DFT results

| compound | symmetry | method | ΔH_f [eV per atom] |
|---|---|---|---|
| tetragonal B1 Ti3 | I4/mmm | DFT-r2SCAN | -0.23 |